Calculations on the Ca-Mg pair (Ca_Al–Mg_Al) in AlN (charge -1, spin 1/2, about Cs symmetry) with PBEsol on HSE06 geometries yield a total spin-up minus spin-down population of the Al atoms of 0.01 electrons, a total spin-up minus spin-down population of the Ca atoms of 0.05 electrons, a total spin-up minus spin-down population of the Mg atoms of 0.00 electrons and a total spin-up minus spin-down population of the N atoms of 0.94 electrons. With DD-PBE0 on HSE06 geometries, we obtain for the Mg-Zn pair (Mg_Al–Zn_Al) in α-Al2O3 (R-3c) (charge 0, spin 1, about C1 symmetry) a total spin-up minus spin-down population of the Al atoms of -0.03 electrons, a total spin-up minus spin-down population of the Mg atoms of 0.00 electrons, a total spin-up minus spin-down population of the O atoms of 1.91 electrons and a total spin-up minus spin-down population of the Zn atoms of 0.13 electrons.